Crystal & Functional & Remark & log10 of the rate constant of the forward reaction in s⁻¹ at 200 °C & log10 of the rate constant of the forward reaction in s⁻¹ at 300 °C & log10 of the rate constant of the forward reaction in s⁻¹ at 400 °C & Base-10 logarithm of the reverse reaction rate constant in s⁻¹ at 300 °C \\
\hline
isomerization of the cyclic adsorbate cyclo[CCCH(O)CHCHCH]* to ring-opened CCHCHCHCH(C)O* on Ru(10-11) & harmonic transition-state theory on rev-vdW-DF2 & this method missed its lab check on barriers & 3.0 & 4.8 & 6.1 & 1.6 \\